DFT results

In experiments on NbSi2 (hexagonal, P6222), the formation enthalpy is -138.1 kJ/mol, or -0.4771 eV/atom (298 K). Within GGA-PBEsol, C11b NbSi2 is found to have an energy of formation of -0.56 eV per atom.

Within r²SCAN, ScAlO3 (R3m) is found to have an energy of formation of -3.53 eV per atom.

Within r2SCAN+rVV10, Y3C12P2 (R-3m) is found to have an energy of formation of -0.48 eV per atom.

Na2CN2 (R-3m) was studied in r²SCAN, where its energy of formation equals -0.55 eV per atom.